Computed values

crystal & symmetry & theory & result \\
\hline
CoTi$_5$ & P6$_3$/mmc & SevenNet-l3i5 (machine-learned potential) & G$_H$ 26.82 GPa; VRH-averaged elastic modulus E 74.67 GPa; elastic stiffness coefficient c$_{11}$ 153.1 GPa; elastic stiffness coefficient c$_{12}$ 84.71 GPa; elastic stiffness coefficient c$_{13}$ 98.49 GPa; elastic stiffness coefficient c$_{33}$ 174.6 GPa \\
Ca$_4$Sr$_3$Ba$_2$ & C2/m & MACE-MPA-0 (machine-learned potential) & G$_H$ 5.64 GPa; VRH-averaged elastic modulus E 14.79 GPa; Poisson's ratio (Hill) 0.311; speed of sound (longitudinal, polycrystalline) 2.854 km/s; polycrystalline shear wave velocity 1.496 km/s; Debye temperature (elastic) 134.3 K \\